Simulation summary

[DFT (PBEsol)] TiRu2 (Fd-3m, No. 227): compression modulus = 248 GPa